{"compound": "Nb₂AsP", "space_group": "Cm", "method": "r²SCAN", "unit cell dimension a [Å]": 12.09, "lattice parameter b [Å]": 3.392, "cell length c [Å]": 6.805, "density [g/cm^3]": 7.236, "⟨d_NN⟩ [Å]": 2.565, "lattice parameter β (conventional cell) [°]": 106.4}
{"compound": "CdSb₂", "space_group": "P3̄m1", "system": "(0001) surface plane, 21.9-Å-thick slab", "method": "r2SCAN+D4", "remark": "doubtful: it includes the strain energy of another functional's geometry", "surface energy [J/m2]": 0.94}